Crystal, Space group, Functional, Remark, Directionally averaged hole effective mass (harmonic mean) [m₀]
C28H24N2O4Se4, P-1, rVV10, doubtful, 4.232